Calculated properties

Crystal; Case; Theory; Remark; Result
C diffusion into the Ru(0001) surface; C coverage 1.7 × 10¹⁴ cm⁻², on-surface → subsurface (to 2.15 Å depth), lowest-energy site for each; r2SCAN+rVV10 + harmonic transition-state theory on rescaled rev-vdW-DF2 geometries and vibrations; -; "log10 of the rate constant in s⁻¹ (200 °C) -5.1; log10 of the rate constant in s⁻¹ (300 °C) -2.0; log10 of the rate constant in s⁻¹ (400 °C) 0.2"
N diffusion into the Ir(111) surface; most weakly bound N adatom at a coverage of 5.2 atoms/nm² (3 per cell), the rest remaining adsorbed, from its most stable surface site to its most stable subsurface site within 2.15 Å of the surface; rev-vdW-DF2 + harmonic transition-state theory; "not checked against measurements; metastable, as a structure with two adatoms bonded lies lower"; "log10 of the rate constant in s⁻¹ (200 °C) -12.6; log10 of the rate constant in s⁻¹ (300 °C) -8.1; log10 of the rate constant in s⁻¹ (400 °C) -5.0"
amorphous SiBCN with 8% H (modelled as Si28B24N54C8H10); reaction B-N + NH3 → B-NH2 + H-N of one molecule with one B-N bond, at one 1.44 Å bond picked as typical, with the attacked B bonded to 2 N and 1 C, and the leaving N to 2 B and 1 Si at angles of 98° and 129° to the bond; transition-state theory on r2SCAN+rVV10; "not checked against measurements; the glass is a bond-switching model; this glass's gap and easiest reactions may be those of defects; the attacked bond doesn't fully break; no tunnelling or back reaction"; "log10 of the rate constant in s⁻¹ (once the molecule is beside the bond, 400 °C) 4.9; log10 of the rate per bond in s⁻¹ (in equilibrium with the gas at 1 bar, 400 °C) -2.5; log10 of the rate constant in s⁻¹ (once the molecule is beside the bond, 900 °C) 8.6; log10 of the rate per bond in s⁻¹ (in equilibrium with the gas at 1 bar, 900 °C) 0.6"
hydrogenated amorphous silicon carbonitride (a-SiCN:H, 39 at.% H, Si36N22C28H54 cell); reaction Si-CH3 + HBr → Si-Br + CH4 of one molecule with one Si-CH3 bond, attack at the Si of one SiN1C3 unit, 1.87 Å bond picked for low saddle-point energy, leaving C attached to 3 H and 1 Si at 111°, 111° and 112° to this bond; transition-state theory on r2SCAN+rVV10; "not checked against measurements; the glass is a bond-switching model; may be several orders of magnitude too high; the highest of 2 saddles; a higher saddle may lie on the way; no tunnelling or back reaction"; "log10 of the rate constant in s⁻¹ (once the molecule is beside the bond, 25 °C) 1.6; log10 of the rate per bond in s⁻¹ (in equilibrium with the gas at 1 bar, 25 °C) -1.8"
outdiffusion of atomic hydrogen at the aluminum/iridium-terminated IrAl(110) surface; the most weakly bound atom of an adsorbed layer of 9.8 H atoms/nm² (5 per cell), with the others left on the surface, from its most stable site 2.15 to 4.3 Å deep to that up to 2.15 Å deep, no tunneling; BEEF-vdW + harmonic transition-state theory on rescaled rev-vdW-DF2 geometries and vibrations; not checked against measurements; "log10 of the rate constant in s⁻¹ (200 °C) 10.6; log10 of the rate constant in s⁻¹ (300 °C) 11.1; log10 of the rate constant in s⁻¹ (400 °C) 11.4"
porous organosilicate glass (SiCOH) with a CH3:Si ratio of 2:3 (Si27C18O45H54 model); reaction Si-CH3 + H2O → Si-OH + CH4 of one molecule with one Si-CH3 bond, attack at the Si of one SiO3C1 unit, 1.84 Å bond taken as typical, leaving C attached to 3 H and 1 Si at 111°, 111° and 112° to this bond; transition-state theory on r2SCAN+rVV10; "not checked against measurements; the glass is a bond-switching model; may be several orders of magnitude too high; no tunnelling or back reaction"; "log10 of the rate constant in s⁻¹ (once the molecule is beside the bond, 25 °C) -21.1; log10 of the rate per bond in s⁻¹ (in equilibrium with the gas at 1 bar, 25 °C) -25.4"
Hf2Si2O5N2 with an amorphous structure; reaction Hf-O + H2O → Hf-OH + H-O of one molecule with one Hf-O bond, attack on the Hf of an HfO6 unit at one 2.21 Å bond chosen for a low saddle point, leaving O shared by 3 Hf at 99° and 137° to that bond; transition-state theory on r2SCAN+rVV10; "not checked against measurements; a learned potential made the glass; other bonds change too; the search is unsure in glasses with a metal; the attacked bond doesn't fully break; no tunnelling or back reaction"; "log10 of the rate constant in s⁻¹ (once the molecule is beside the bond, 400 °C) 7.9; log10 of the rate per bond in s⁻¹ (in equilibrium with the gas at 1 bar, 400 °C) 7.9; log10 of the rate constant in s⁻¹ (once the molecule is beside the bond, 900 °C) 10.2; log10 of the rate per bond in s⁻¹ (in equilibrium with the gas at 1 bar, 900 °C) 9.4"
outward diffusion of C at the stepped Mo(321) surface; 1.8 C atoms/nm², from its most stable site up to 2.15 Å deep to that on the surface; r2SCAN+rVV10 + harmonic transition-state theory on rescaled rev-vdW-DF2 geometries and vibrations; -; "log10 of the rate constant in s⁻¹ (200 °C) 2.2; log10 of the rate constant in s⁻¹ (300 °C) 4.1; log10 of the rate constant in s⁻¹ (400 °C) 5.5"